Computed values

Calculations on carbon at the oxygen position (C_O) in alpha-SnO (atoms exchanged with reservoirs of the pure elements) with rev-vdW-DF2 with HSE06 band edges (remark: an unsure finite-size correction; not checked against measurements) yield a formation energy ΔE_f with the Fermi level at the center of the bandgap of 6.25 eV and a thermodynamically stable charge state at E_F = E_VBM + E_g/2 of -1 e.

Calculations on gaseous GeF3 (name: trifluorogermyl radical) with CCSD(T)//ωB97X-D3(BJ) (remark: not checked against measurements) yield a vertical IE of 11.47 eV, an IE_ad of 10.03 eV, a vertical EA of 3.04 eV, an adiabatic electron affinity (EA_a) of 3.77 eV and a vertical photodetachment energy of the anion of 4.54 eV.

Calculations on the reaction N-Hf(C5H5)(NMe2)2* + NH3 → N-Hf(C5H5)(NH2)(NMe2)* + HNMe2 (co-reactant's ligand exchange; following N-H* + HfCp(NMe2)3 → N-Hf(C5H5)(NMe2)2* + HNMe2; the grafted Hf is bonded to one NH of the surface) on β-Si₃N₄(0001) substrate with reactive-site densities of 6.0 NH₂/nm² and 6.0 NH/nm² (1.50 nm² surface cell) with r2SCAN+rVV10 yield a R(H-N) in the transition-state geometry, new bond of 1.28 Å, a R(Hf-N) in the transition-state geometry, new bond of 2.33 Å, a transition-state interatomic distance of the N–H bond broken in the reaction of 1.30 Å, a transition-state interatomic distance of the Hf–N bond broken in the reaction of 2.32 Å and a lower bound on the imaginary frequency of the transition state of 1171 cm-1.

With r2SCAN meta-GGA, we obtain for an O atom (bonded to 2 In, 1 Ga and 1 Zn at 1.86 to 2.27 Å) in a-InGaZnO₄ cooled at a rate of 3 × 10¹² K/s (pristine, quenched model 4) (remark: such values missed their lab check; a learned potential made the glass) a ¹⁷O quadrupole coupling C_Q (eQV_zz/h) of -2.53 MHz and an electric field gradient asymmetry parameter of 0.78.

Calculations on the reaction Si-O + H2O → Si-OH + H-O of one molecule with one Si-O bond in organosilicate glass (SiCOH) with CH3/Si = 1/3 (Si₃₀C₁₀O₅₅H₃₀ model) (single typical site: bond length 1.6 Å, Si under attack with 4 O neighbors, departing O with 2 Si neighbors and a bond angle of 145°) with rev-vdW-DF2 on r2SCAN+rVV10 geometries (remark: not checked against measurements; the glass is a bond-switching model) yield an E(pre-reaction complex) − E(empty glass) − E(free molecule) of -0.26 eV.

With r2SCAN meta-GGA, we obtain for F on O's site in HfO2 (space group Pca21) (on the O site with 3 Hf neighbours at a mean 2.10 Å, net spin 0 μB at charge +1 and 1 μB at charge 0) (remark: one charge is never the lowest (negative U); from an extrapolated curve; such barriers missed their lab check, and real ones can be far lower) a classical thermal barrier for electron capture from the 1D configuration-coordinate model, starting charge state +1 of 0.12 eV and a Marcus barrier for electron capture in charge state +1 of 0.16 eV.

With r2SCAN-D4//ωB97X-D3(BJ), we obtain for the gas-phase dissociative electron attachment e⁻ + Si(CH2SiMe3)Cl3 → Si(CH2SiMe3)Cl2 + Cl⁻ (remark: not checked against measurements) a thermochemical threshold at 0 K of 1.08 eV.

Calculations on GaAs (F-43m) with B on 6.25% of the Ga sites (1.4×10²¹ cm⁻³) (periodic array of neutral dopants, at the undoped r2SCAN lattice, no spin-orbit coupling) with HSE06 on r2SCAN geometries (remark: not checked against measurements) yield a M_rms·V_cell for dopant scattering of electrons (q = 1.11 Å⁻¹, states 0.41 eV from E_c) of 31 eV Å³.